First-principles data

When pyrite-type PtP2 is calculated with rev-vdW-DF2, the nearest-neighbor P-P distance is 2.198 Å and the closest P-Pt contact is 2.411 Å. We ran r2SCAN+rVV10//rev-vdW-DF2 on the reaction MoOI3* → MoOI2* + I* on Mo(321) (remark: this method puts whole depositions too far uphill; a pose with a barely broken bond is lower; a bond is so stretched that an adsorbate may be little more than its pieces) and found that its reaction energy relative to isolated adsorbed species, without coadsorbate interactions is -1.02 eV.